The reaction O-H* + Hf(NMe2)4 → O-Hf(NMe2)3* + HNMe2 (Hf(NMe2)4 = tetrakis(dimethylamido)hafnium) at a full inhibitor layer of butyltrihydroxysilane (bound by Si(nBu)(OH)3 + OH* → SiC4H11O3* + H2O; 4.2 per nm²), less one molecule per cell, on OH-terminated amorphous HfO2 (6.7 OH nm⁻²) (supercell area of 1.19 nm²) was studied in r2SCAN+rVV10 (remark: not checked against measurements; one patch of a glass that a learned potential made; the inhibitors move aside, over an unknown barrier; the reference layer relaxed to a lower form), where its saddle-point energy relative to the isolated reactants equals 1.98 eV, its transition-state energy relative to the adsorbed state equals 2.96 eV, its ΔE_TS = E_TS(with inhibitor) − E_TS(without inhibitor), best site on each surface equals 4.03 eV, its ΔE_rxn (separated reactants → adsorbed products) equals 1.08 eV and its ΔE_rxn (separated reactants → separated products) equals 0.36 eV.
The reaction C3H7O* + H2O → iPrOH + OH* at a full inhibitor layer of isopropanol (bound by iPrOH → C3H7O* + ½ H2; 4.0 per nm²) on bare W(110) surface (supercell area of 1.48 nm²) was studied in optB88-vdW//r2SCAN+rVV10 (remark: r2SCAN+rVV10 missed its lab check on layers' densities and losses; the top comes before the co-reactant splits), where its saddle-point energy relative to the isolated reactants equals -0.27 eV.
The reaction Mo(cht)(CO)3 → Mo(cht)(CO)2* + CO* (Mo(cht)(CO)3 = tricarbonyl(cycloheptatriene)molybdenum) at a full inhibitor layer of 3-hexyne (bound by hexyne → C6H9* + ½ H2; 2.8 per nm²) on bare TiN(100) slab (supercell area of 1.78 nm²) was studied in rev-vdW-DF2//r2SCAN+rVV10 (remark: not checked against measurements; from a constrained structure, not a true saddle), where its saddle-point energy relative to the isolated reactants equals 1.62 eV, its transition-state energy relative to the adsorbed state equals 2.08 eV and its ΔE_TS = E_TS(with inhibitor) − E_TS(without inhibitor), best site on each surface equals 2.21 eV.